Computed values

Crystal  System  Method  Remark  Coverage-induced change in adsorption energy from the clean surface (positive if weaker) [eV]
CH$_3$CH(CH$_3$)OH on Ru(0001) with 1.3 DMBD nm⁻² preadsorbed  1.59 nm² cell, dmbd: 2,3-dimethylbutadiene  RPBE//rev-vdW-DF2  the same calculation in rev-vdW-DF2 missed its lab check on clean surfaces; the clean surface's cell may differ in width  0.16